the reaction Hf(N(CH3)2)3Cp(NH)* → Hf(HN(CH3)2)(N(CH3)2)2CpN* on Hf/N-terminated HfN(100) by rev-vdW-DF2 => N-H distance in the transition state (breaking bond) 1.34 Å, N-H distance in the transition state (forming bond) 1.31 Å, magnitude of the transition state's imaginary frequency (rigid slab) 1344 cm-1, net Bader charge on the adsorbate in the transition state -1.40 e, zero-point correction to the forward barrier -0.15 eV
the reaction NH3* → NH2* + H* on Ru(10-15) precovered with 1.2 dmbd per nm², 1.69 nm² cell, dmbd: 2,3-dimethylbutadiene by rev-vdW-DF2 => N-H distance in the transition state (breaking bond) 1.42 Å, magnitude of the transition state's imaginary frequency (rigid slab) 1161 cm-1, net Bader charge on the adsorbate in the transition state -0.16 e, zero-point correction to the forward barrier -0.16 eV